Computed values

crystal  symmetry  case  method  remark  result
YCuPb  P6_3mc, No. 186  at the r2SCAN equilibrium geometry  PBEsol + Boltzmann transport with a constant mean free path  the same calculation in r2SCAN missed its lab check; the mean Hall coefficient's sign depends on the scattering that is assumed; so anisotropic that a polycrystal's value can lie far from the mean  ordinary Hall coefficient R_0 at 295 K in a weak field parallel to a (negative for electron-like carriers) -25.0 ×10⁻¹⁰ m³/C; low-field ordinary R_H (295 K, H ∥ c) 4.31 ×10⁻¹⁰ m³/C; direction-averaged ordinary low-field Hall coefficient R_H at 295 K (negative for electrons) -15.2 ×10⁻¹⁰ m³/C
AgCuO2  C2/m, No. 12  r2SCAN-relaxed structure, b < c < a  r²SCAN + Boltzmann transport with a constant mean free path  this method missed its lab check; its Fermi surface is small, so slight doping could change this greatly; it has a gap, or nearly one, in some functional, so may be no metal; the lattice has imaginary phonons at 295 K in one or more functionals; the bands' parts of the mean Hall coefficient nearly cancel, so unequal scattering could change even its sign; so anisotropic that a polycrystal's value can lie far from the mean  direction-averaged ordinary low-field Hall coefficient R_H at 295 K (negative for electrons) -21.7 ×10⁻¹⁰ m³/C
Fe2P-type Pt2Ge  -  at the r2SCAN equilibrium geometry  PBEsol + Boltzmann transport with a constant relaxation time  the same calculation in r2SCAN missed its lab check on Hall coefficients for a constant mean free path; the mean Hall coefficient's sign depends on the scattering that is assumed  ordinary Hall coefficient R_0 at 295 K in a weak field parallel to a (negative for electron-like carriers) 2.38 ×10⁻¹⁰ m³/C; low-field ordinary R_H (295 K, H ∥ c) -6.51 ×10⁻¹⁰ m³/C; direction-averaged ordinary low-field Hall coefficient R_H at 295 K (negative for electrons) -0.584 ×10⁻¹⁰ m³/C
La2NiGa10  I4/mmm  r2SCAN structure  PBEsol + Boltzmann transport with a constant relaxation time  the same calculation in r2SCAN missed its lab check on Hall coefficients for a constant mean free path; a component's sign depends on the scattering that is assumed; so anisotropic that a polycrystal's value can lie far from the mean  ordinary Hall coefficient R_0 at 295 K in a weak field parallel to a (negative for electron-like carriers) 8.35 ×10⁻¹⁰ m³/C; low-field ordinary R_H (295 K, H ∥ c) 4.00 ×10⁻¹⁰ m³/C; direction-averaged ordinary low-field Hall coefficient R_H at 295 K (negative for electrons) 6.90 ×10⁻¹⁰ m³/C
Chevrel-phase Mo3Se4  -  at the r2SCAN equilibrium geometry  r²SCAN + spin-orbit coupling + Boltzmann transport with a constant relaxation time  the same calculation in r2SCAN missed its lab check on Hall coefficients for a constant mean free path  ordinary Hall coefficient R_0 at 295 K in a weak field parallel to a (negative for electron-like carriers) 23.4 ×10⁻¹⁰ m³/C; low-field ordinary R_H (295 K, H ∥ c) 38.8 ×10⁻¹⁰ m³/C; direction-averaged ordinary low-field Hall coefficient R_H at 295 K (negative for electrons) 28.5 ×10⁻¹⁰ m³/C
B2 ScCd  -  at the r2SCAN equilibrium geometry  r²SCAN + spin-orbit coupling + Boltzmann transport with a constant relaxation time  the same calculation in r2SCAN missed its lab check on Hall coefficients for a constant mean free path  ordinary R_H (295 K, B → 0) 1.35 ×10⁻¹⁰ m³/C
SrIn4  I4/mmm  r2SCAN structure  r²SCAN + spin-orbit coupling + Boltzmann transport with a constant mean free path  the same calculation in r2SCAN missed its lab check; so anisotropic that a polycrystal's value can lie far from the mean  ordinary Hall coefficient R_0 at 295 K in a weak field parallel to a (negative for electron-like carriers) 7.74 ×10⁻¹⁰ m³/C; low-field ordinary R_H (295 K, H ∥ c) 16.9 ×10⁻¹⁰ m³/C; direction-averaged ordinary low-field Hall coefficient R_H at 295 K (negative for electrons) 10.8 ×10⁻¹⁰ m³/C
LaPt5  P6/mmm  r2SCAN structure  HSE06 + Boltzmann transport with a constant mean free path  the same calculation in r2SCAN missed its lab check; so anisotropic that a polycrystal's value can lie far from the mean  ordinary Hall coefficient R_0 at 295 K in a weak field parallel to a (negative for electron-like carriers) -0.125 ×10⁻¹⁰ m³/C; low-field ordinary R_H (295 K, H ∥ c) 2.02 ×10⁻¹⁰ m³/C; direction-averaged ordinary low-field Hall coefficient R_H at 295 K (negative for electrons) 0.589 ×10⁻¹⁰ m³/C
NiPdSi  P-62m, No. 189  at the r2SCAN equilibrium geometry  r²SCAN + spin-orbit coupling + Boltzmann transport with a constant mean free path  the same calculation in r2SCAN missed its lab check; the mean Hall coefficient's sign depends on the scattering that is assumed  ordinary Hall coefficient R_0 at 295 K in a weak field parallel to a (negative for electron-like carriers) 7.96 ×10⁻¹⁰ m³/C; low-field ordinary R_H (295 K, H ∥ c) -7.12 ×10⁻¹⁰ m³/C; direction-averaged ordinary low-field Hall coefficient R_H at 295 K (negative for electrons) 2.94 ×10⁻¹⁰ m³/C
C15 HfW2  Fd-3m  r2SCAN structure  HSE06 + Boltzmann transport with a constant mean free path  the same calculation in r2SCAN missed its lab check; the mean Hall coefficient's sign depends on the scattering that is assumed  ordinary R_H (295 K, B → 0) -3.57 ×10⁻¹⁰ m³/C
La3TlC  Pm-3m, No. 221  at the r2SCAN equilibrium geometry  PBEsol + Boltzmann transport with a constant relaxation time  the same calculation in r2SCAN missed its lab check on Hall coefficients for a constant mean free path  ordinary R_H (295 K, B → 0) 7.85 ×10⁻¹⁰ m³/C
LaPdSn  P-62m  r2SCAN structure  r²SCAN + Boltzmann transport with a constant relaxation time  this method missed its lab check on Hall coefficients for a constant mean free path; so anisotropic that a polycrystal's value can lie far from the mean  ordinary Hall coefficient R_0 at 295 K in a weak field parallel to a (negative for electron-like carriers) 6.85 ×10⁻¹⁰ m³/C; low-field ordinary R_H (295 K, H ∥ c) -24.6 ×10⁻¹⁰ m³/C; direction-averaged ordinary low-field Hall coefficient R_H at 295 K (negative for electrons) -3.63 ×10⁻¹⁰ m³/C